Calculated properties

[DFT-PBEsol] InGaTe3 (space group C2/m): V/N = 30.6 Å3/atom
[WC] InAlAsSb (space group R3m): V/N = 28.5 Å3/atom